Simulation summary

According to r²SCAN, Ti6RhAu (space group Pm-3, no. 200) has an interband ε2 (0.5 eV) of 75, an interband ε2 (0.75 eV) of 61, an interband ε2 (1 eV) of 56, an interband ε2 (1.25 eV) of 54, an interband ε2 (1.5 eV) of 41 and an interband ε2 (2 eV) of 22. At the r²SCAN level, EuRh6Si4 (space group P-6m2, no. 187) shows an interband ε2 (3 eV) of 14 and an interband ε2 (5 eV) of 8.3. At the r²SCAN level, LaIrPtGa2 (space group P4/nmm, no. 129) shows an interband ε2 (0.5 eV) of 54, an interband ε2 (0.75 eV) of 40, an interband ε2 (1 eV) of 35, an interband ε2 (1.25 eV) of 25, an interband ε2 (1.5 eV) of 22 and an interband ε2 (2 eV) of 21. According to r²SCAN, LaYAgIn (space group F-43m, no. 216) has an interband ε2 (3 eV) of 9.8 and an interband ε2 (5 eV) of 4.7. According to r²SCAN, La2YAg2 (space group P21/m, no. 11) has an interband ε2 (3 eV) of 8.0 and an interband ε2 (5 eV) of 4.3. According to r²SCAN, ScZrCoIr (space group F-43m, no. 216) has an interband ε2 (0.5 eV) of 38, an interband ε2 (0.75 eV) of 29, an interband ε2 (1 eV) of 23, an interband ε2 (1.25 eV) of 16, an interband ε2 (1.5 eV) of 15 and an interband ε2 (2 eV) of 17. At the r2SCAN+U+rVV10 level, Fr2CrBr4 (space group I4/mmm) shows an interband ε2 (0.5 eV) of 0.41, an interband ε2 (0.75 eV) of 1.8, an interband ε2 (1 eV) of 1.9, an interband ε2 (1.25 eV) of 0.83, an interband ε2 (1.5 eV) of 0.32 and an interband ε2 (2 eV) of 0.02. At the r²SCAN level, La8RhIn2 (space group C2/m) shows an interband ε2 (0.5 eV) of 70, an interband ε2 (0.75 eV) of 53, an interband ε2 (1 eV) of 42, an interband ε2 (1.25 eV) of 36, an interband ε2 (1.5 eV) of 33 and an interband ε2 (2 eV) of 24.